First-principles data

With DD-PBE0 on HSE06 geometries, we obtain for a W dopant on a Hf site in monoclinic HfO2 (P2_1/c) (charge -2, spin 1, about C1 symmetry, nucleus: W with 6 O at 2.03 to 2.36 Å, part of the defect and with the most spin) (remark: transition-metal guests' couplings missed their lab check; this charge is never the stable one; the orbital term is left out, and may be large; the isotropic part lacks core polarization) an axial ¹⁸³W hyperfine coupling b (A∥ = a + 2b) of 6.86 MHz.